DFT results

compound & symmetry & theory & result \\
\hline
K2CuNbSe4 & Fddd & r2SCAN+rVV10 & atomic volume 28.4 Å³ per atom \\
Ac$_{2}$GeTe$_{7}$ & Cmm2 & vdW-DF3-opt2 & mass per unit volume 7.15 g/cm³; Fermi-level density of states 0.31 per eV per atom \\